{"formula": "cadmium gallium selenide (CdGa₂Se₄)", "sg": "Aem2, no. 39", "xc": "PBEsol", "calculated band gap [eV]": 0.86, "expt.": "CdGa2Se4 (I-4): band gap = 2.43 eV (single crystal, photoelectric measurements)"}